Computed values

The (010) surface of Ta4Mo3Ir (Pmmm) was studied in r2SCAN, where its surface energy equals 2.94 J/m².
The (010) surface of Ba3(PSe4)(PO4) (P-1) was studied in r2SCAN, where its surface energy equals 0.33 J/m².
Within PBEsol, the (011) surface of orthorhombic Ca1 O6 Sn1 Ti2 (#38) (remark: may be polar) is found to have a surface energy of 0.90 J/m².
The (100) surface of tetragonal Al1 Ga2 Mn5 (#139) was studied in r2SCAN, where its surface energy equals 1.48 J/m².
Within r2SCAN+rVV10, the (103) surface of tetragonal Ca1 Co2 Si2 (#139) (NSP calculation) is found to have a surface energy of 1.82 J/m².
Within r2SCAN+rVV10, the (118) surface of tetragonal Cs1 I2 (#139) is found to have a surface energy of 0.17 J/m².
The (0001) surface of hexagonal Ag3 Pd3 Sc2 (#194) was studied in r2SCAN, where its surface energy equals 1.23 J/m².
The (21-31) surface of Y3Pd2 (R-3) was studied in r2SCAN, where its surface energy equals 1.08 J/m².
The (10-13) surface of AuZn5 (P-62m) was studied in r2SCAN, where its surface energy equals 0.92 J/m².
Within r2SCAN, the (110) surface of cubic Hf3 Mg1 N1 (#221) is found to have a surface energy of 2.05 J/m².
Within r2SCAN, the (001) surface of tetragonal Li1 Rb1 Se1 (#129) is found to have a surface energy of 0.14 J/m².
The (12-31) surface of hexagonal Ni12 P7 Sc2 (#174) (NSP calculation) was studied in r2SCAN, where its surface energy equals 1.43 J/m².